DFT results

reaction AlCpCl* → Al(Cp)* + Cl* on Al-terminated Al3Ti(110) by rev-vdW-DF2 -> Al-Cl bond length in the transition state (breaking bond) 3.61 angstrom, absolute value of the transition-state imaginary frequency, frozen slab 22 cm^-1, net atomic Bader charges summed over the adsorbate in the transition state -0.77 e, ZPVE correction to the forward barrier height 0.01 eV